PbGeCTe, 2D slab; DFT (PBE); lattice parameter along the a axis 3.324 Å; mean distance to the closest neighbouring atom 2.288 Å; vertical height h between the lowest and highest atoms 5.705 Å; minimum first-shell distance around Pb 2.430 Å; maximum first-shell Pb–neighbour separation r_max 2.430 Å
CsTl₂FeF₅ (space group P4/mbm, no. 127); PBE+U; lattice parameter along the a axis 7.588 Å; unit-cell parameter c 6.715 Å